compound, case, theory, remark, result
amorphous InGaZnO4, "O atom (bonded to 1 In, 1 Ga and 2 Zn; 2.75 Å from the defect) at an O vacancy (charge +2; the missing O was bonded to 2 In and 2 Zn; nearest metals Zn at 2.0 Å, In at 2.2 Å, In at 2.5 Å, Zn at 2.6 Å and Ga at 3.1 Å)", DFT (r2SCAN), "not checked against measurements; a learned potential made the glass; includes a lasting rearrangement of the glass; without the cell's charged background, about 0.2 eV higher per unit of positive charge; with the core hole its sign may differ", "O 1s binding energy shift in the initial-state approximation, relative to the O mean in the pristine film 0.28 eV; initial-state O 1s core-level binding energy shift relative to the same atom in the defect-free structure 0.13 eV"
amorphous indium gallium zinc oxide with an atomic ratio of In:Ga:Zn = 2:1:1, "O atom (neighbours In at 2.15 Å (which has 5 O), In at 2.23 Å (5 O), In at 2.27 Å (6 O), In at 2.27 Å (6 O)), defect-free, melt-quenched sample 7", DFT (r2SCAN), not checked against measurements; a learned potential made the glass, "O 1s binding energy shift in the initial-state approximation, relative to the O mean in the pristine film 0.04 eV"
amorphous indium gallium zinc oxide with an atomic ratio of In:Ga:Zn = 3:1:2, "O atom (bonded to 1 In, 1 Ga and 1 Zn; 2.90 Å from the defect) at an O vacancy holding one H (charge -1; as H on metal; the missing O was bonded to 3 In; nearest metals In at 1.5 Å, In at 2.2 Å, Ga at 2.5 Å, In at 2.7 Å and In at 3.5 Å)", DFT (r2SCAN), "not checked against measurements; a learned potential made the glass; it may ionize in a larger cell; metals trap two of the electrons, and in HSE06 such forms are almost never as stable as charge +1; includes a lasting rearrangement of the glass; without the cell's charged background, about 0.2 eV higher per unit of positive charge; with the core hole its sign may differ", "O 1s binding energy shift in the initial-state approximation, relative to the O mean in the pristine film -0.35 eV; initial-state O 1s core-level binding energy shift relative to the same atom in the defect-free structure -0.01 eV"
amorphous indium gallium zinc oxide with an atomic ratio of In:Ga:Zn = 1:3:2, "O atom (bonded to 3 Ga; 3.60 Å from the defect) at interstitial H (charge +1; as a hydroxyl; nearest metals Zn at 2.5 Å, In at 2.5 Å, Ga at 2.5 Å, Zn at 2.6 Å and In at 2.7 Å)", DFT (r2SCAN), "not checked against measurements; a learned potential made the glass; without the cell's charged background, about 0.2 eV higher per unit of positive charge; with the core hole its sign may differ", "O 1s binding energy shift in the initial-state approximation, relative to the O mean in the pristine film 0.10 eV; initial-state O 1s core-level binding energy shift relative to the same atom in the defect-free structure -0.23 eV"
amorphous indium gallium zinc oxide with an atomic ratio of In:Ga:Zn = 2:2:1, "O atom (neighbours Zn at 2.04 Å (which has 4 O), In at 2.06 Å (5 O), In at 2.25 Å (5 O), Zn at 2.27 Å (4 O); 2.63 Å from the defect) at interstitial H (charge -1; as H on metal; nearest metals Ga at 1.7 Å, Zn at 1.7 Å, In at 3.0 Å, Ga at 3.0 Å and In at 3.2 Å)", DFT (r2SCAN), "not checked against measurements; a learned potential made the glass; usually not the lowest form at this charge; includes a lasting rearrangement of the glass; without the cell's charged background, about 0.2 eV higher per unit of positive charge; with the core hole its sign may differ", "O 1s binding energy shift in the initial-state approximation, relative to the O mean in the pristine film -0.08 eV; initial-state O 1s core-level binding energy shift relative to the same atom in the defect-free structure 0.59 eV"
amorphous indium gallium zinc oxide with an atomic ratio of In:Ga:Zn = 1:2:1, "O atom (bonded to 2 Ga and 1 Zn; 3.12 Å from the defect) at an O vacancy (charge +2; the missing O was bonded to 3 Ga; nearest metals Ga at 2.0 Å, Ga at 2.1 Å, Ga at 2.2 Å, Zn at 2.7 Å and Zn at 3.1 Å)", DFT (r2SCAN), "not checked against measurements; a learned potential made the glass; without the cell's charged background, about 0.2 eV higher per unit of positive charge; with the core hole its sign may differ", "O 1s binding energy shift in the initial-state approximation, relative to the O mean in the pristine film -0.36 eV; initial-state O 1s core-level binding energy shift relative to the same atom in the defect-free structure -0.14 eV"
amorphous indium gallium zinc oxide with an atomic ratio of In:Ga:Zn = 4:1:1, "O atom (bonded to 4 In; 2.95 Å from the defect) at an O vacancy holding one H (charge -1; as H on metal; the missing O was bonded to 3 In and 1 Zn; nearest metals Zn at 1.6 Å, In at 2.1 Å, In at 2.2 Å, In at 3.6 Å and In at 3.7 Å)", DFT (r2SCAN), "not checked against measurements; a learned potential made the glass; it may ionize in a larger cell; metals trap two of the electrons, and in HSE06 such forms are almost never as stable as charge +1; includes a lasting rearrangement of the glass; without the cell's charged background, about 0.2 eV higher per unit of positive charge; with the core hole its sign may differ", "O 1s binding energy shift in the initial-state approximation, relative to the O mean in the pristine film 0.15 eV; initial-state O 1s core-level binding energy shift relative to the same atom in the defect-free structure 0.10 eV"
amorphous In-Ga oxide (In:Ga = 1:1), "O atom (bonded to 1 In and 2 Ga; 3.74 Å from the defect) at interstitial H (charge -1; as a hydroxyl; nearest metals Ga at 2.5 Å, Ga at 2.5 Å, Ga at 2.5 Å, In at 2.5 Å and Ga at 3.1 Å)", DFT (r2SCAN), "not checked against measurements; a learned potential made the glass; metals trap two of the electrons, and in HSE06 such forms are almost never as stable as charge +1; includes a lasting rearrangement of the glass; without the cell's charged background, about 0.2 eV higher per unit of positive charge; with the core hole its sign may differ", "O 1s binding energy shift in the initial-state approximation, relative to the O mean in the pristine film -0.09 eV; initial-state O 1s core-level binding energy shift relative to the same atom in the defect-free structure -0.18 eV"